First-principles data

We ran LAK on r²SCAN geometries on a Zn atom (neighbours O at 1.90, 1.92 and 1.98 Å; H at 1.72 Å; nearest metal Ga at 2.85 Å; 1.72 Å from the defect) at interstitial H (charge 0; as H on metal; nearest metals Zn at 1.6 Å, Zn at 1.7 Å, Zn at 2.6 Å, Zn at 2.7 Å and Ga at 3.3 Å) in amorphous Ga-Zn oxide (Ga:Zn = 1:5) (remark: a learned potential made the glass; the structure isn't a minimum in HSE06; this form is never the stable one in HSE06) and found that its l = 0 component of the spin population in the atom's PAW augmentation sphere is -0.007 electrons, its p-electron spin moment of the atom within its PAW sphere is 0.003 electrons and its on-site d spin population (PAW sphere) is 0.045 electrons. When rutile TiO2 with 1 Si for Ti in 8 formula units ((110) film at -2% biaxial strain, space group C2/m) is calculated with r²SCAN+rVV10 (remark: not checked against measurements; for one orientation of the dopants), the strain-induced energy change ΔE from the zero-stress state is 47.3 meV per formula unit and the average in-plane normal stress (positive in tension) is -12.8 GPa. We ran LAK on r²SCAN geometries on an O atom (bonded to 1 In, 1 Ga and 2 Zn; 3.04 Å from the defect) at interstitial H (charge -1; as H on metal; nearest metals Zn at 1.7 Å, Zn at 1.7 Å, Ga at 2.6 Å, Zn at 2.7 Å and Ga at 3.0 Å) in a-In–Ga–Zn–O with cation ratio In:Ga:Zn = 1:3:6 (remark: such values missed their lab check; a learned potential made the glass; usually not the lowest form at this charge) and found that its nuclear quadrupole coupling constant C_Q of ¹⁷O is 1.27 MHz. When the etch step (*Ge)(*GeCl)(*Si)SiCl + H(g) → (*Ge)(*Si)SiHCl + *GeCl• (H• breaking the Si-Ge dimer bond, from the Si side) on 2×1-reconstructed Si0.5Ge0.5(100) surface, one Cl per dimer atom (1.22 nm² slab cell) is calculated with RPBE//r²SCAN+rVV10 (remark: not checked against measurements; one random arrangement of the alloy), the reaction energy from the separated reactants to the product is -1.02 eV and the ΔE (separated reactants → product, best site) is -1.27 eV. When ZB Al0.75Sc0.25N containing 33.3% gallium (cation basis) (σ = 0, single SQS configuration, Al20Ga16Sc12N48) is calculated with r²SCAN+rVV10, the Q_Bader(Ga), mean is 1.62 e, the Q_Bader(Sc), mean is 1.87 e, the Q_Bader(Al), mean is 2.49 e and the Q_Bader(N), mean is -2.04 e. When a single Ru adatom on a pseudomorphic Ag overlayer two atomic layers thick on Ru(0001) is calculated with r²SCAN+rVV10 (remark: this method missed its lab check on metal adatoms; the added element's arrangement is assumed; one such structure, met by chance), the adsorption energy relative to the gas-phase atom after incorporation into or restructuring of the surface is -3.118 eV. When a Zn atom (bonded to 3 O and 1 H; to 4 O without the defect; 1.67 Å from the defect) at interstitial H (charge -1; as H on metal; nearest metals Zn at 1.7 Å, Zn at 1.7 Å, In at 2.7 Å, In at 3.0 Å and Zn at 3.0 Å) in amorphous indium-zinc oxide (1:5 In:Zn) is calculated with HSE06 on r²SCAN geometries (remark: such values missed their lab check; a learned potential made the glass; usually not the lowest form at this charge), the ⁶⁷Zn NQCC (C_Q) is 13.8 MHz. When Y substituting for Hf at the 180° domain wall on (010) in ferroelectric orthorhombic (Pca2_1) Hf0.5Zr0.5O2 (Pbca-type DW (tetragonal-mode reversal, no polar-layer shift), alternating (001) cation planes, charge state -1, defect site (0, 0, 0) of the nonpolar parent, 53 Å² of DW per defect, DW migration with O crossing the cation plane) is calculated with r²SCAN+rVV10 (remark: not checked against measurements; uncorrected for its images' field, which can attract the wall), the domain-wall step barrier through the defect, easier direction is 0.825 eV, the energy barrier for the domain wall to step through the defect in the harder direction is 0.867 eV, the E_a for domain-wall motion past the defect (overall, easy direction) is 0.825 eV and the largest overall uphill energy for the domain wall to get past the defect, harder of the two directions is 0.867 eV. When SiF3I adsorbed on RhSi(011) (MnP type, b < a < c setting) with Si termination is calculated with rev-vdW-DF2 (remark: this method missed its lab check on binding energies), the harmonic Gibbs free energy of adsorption at 10 Pa and 200 °C is 0.76 eV, the harmonic Gibbs free energy of adsorption at 10 Pa and 300 °C is 1.00 eV and the harmonic Gibbs free energy of adsorption at 10 Pa and 400 °C is 1.24 eV. We ran a collision-limit estimate on PBE0-D3(BJ) on the gas-phase reaction NbCl5(SMe2) → NbCl5 + Me2S (remark: not checked against measurements) and found that its log10 of an upper bound on the high-pressure rate constant in s⁻¹ at 200 °C is 8.8, its log10 of an upper bound on the high-pressure rate constant in s⁻¹ at 300 °C is 10.4 and its log10 of an upper bound on the high-pressure rate constant in s⁻¹ at 400 °C is 11.5. When InP (space group F-43m) doped with 6.1×10²⁰ cm⁻³ Mg occupying 3.12% of the In sublattice (periodic impurity array (q = 0), undoped r2SCAN+rVV10 latt. params., w/o SOC) is calculated with TASK on r²SCAN geometries (remark: not checked against measurements), the VBM shift upon doping, with host-core alignment is 0.034 eV, the VBM spectral weight is 99 %, the fraction of the valence band edge state on magnesium is 0.2 %, the dopant-induced CB edge shift (host-core reference) is 0.083 eV, the unfolded spectral weight of the conduction band minimum is 96 % and the Mg character at the bottom of the conduction band is 0.1 %. We ran RPBE on rescaled rev-vdW-DF2 geometries on Si-terminated tetragonal MoSi2(112) with As substituted for one first-layer Si atom (remark: the same calculation in rev-vdW-DF2 missed its lab check on pure metals) and found that its formation energy of substitutional As at the Si site relative to AsH3(g) − 3/2 H2(g) and Si(s) is -0.91 eV and its E_segr from a like site at 4.4 Å depth to this site (negative if exothermic) is -1.24 eV. We ran r²SCAN+rVV10//rev-vdW-DF2 on CH3O overlayer on Ir(111) (slab cell with a surface area of 1.03 nm²) and found that its integral formation energy per adsorbate at 1.0 nm⁻² coverage, vs. CH4(g), H2O(g) and H2(g) is 1.09 eV, its integral formation energy per adsorbate at 2.9 nm⁻² coverage, vs. CH4(g), H2O(g) and H2(g) is 1.11 eV, its integral formation energy per adsorbate at 4.8 nm⁻² coverage, vs. CH4(g), H2O(g) and H2(g) is 1.12 eV, its integral formation energy per adsorbate at 5.8 nm⁻² coverage, vs. CH4(g), H2O(g) and H2(g) is 1.13 eV, its integral formation energy per adsorbate at 6.8 nm⁻² coverage, vs. CH4(g), H2O(g) and H2(g) is 1.11 eV and its integral formation energy per adsorbate at 7.8 nm⁻² coverage, vs. CH4(g), H2O(g) and H2(g) is 1.15 eV. We ran ωB97M-V/SMD//B3LYP-D4 with no outer waters on the aqueous conversion of [CeCl2(H2O)6]²⁺ (square antiprismatic, singlet) to [CeCl2(H2O)5]²⁺ (pentagonal bipyramidal, singlet) (balanced with H2O(l)) (remark: not checked against measurements) and found that its Gibbs energy change under standard-state conditions at 25 °C is 15.2 kJ mol⁻¹. We ran a collision-limit estimate on r²SCAN-D4//PBE0-D3(BJ) with Lindemann falloff on the gas-phase reaction iPr-dad → CH3CH(CH3)NCHCHNCHCH3 + CH3 (iPr-dad: 1,4-diisopropyl-1,4-diazabutadiene) (remark: not checked against measurements) and found that its log10 of the upper limit to the rate constant in s⁻¹ at 300 °C in 100 Pa of N2 is -2.8. We ran harmonic transition-state theory on r²SCAN+rVV10//rev-vdW-DF2 on the decomposition of adsorbed cyclo[C(CH3)(SiCl2)CHCHCHCH] to adsorbed cyclo[C(CH3)(SiCl)CHCHCHCH] and adsorbed Cl on Si-terminated PtSi(011) (cell axes b < a < c) (remark: the same calculation in rev-vdW-DF2 missed its lab check on barriers) and found that its log10 of the rate constant of the forward reaction in s⁻¹ at 200 °C is 7.8, its log10 of the rate constant of the forward reaction in s⁻¹ at 300 °C is 8.8 and its log10 of the rate constant of the forward reaction in s⁻¹ at 400 °C is 9.5.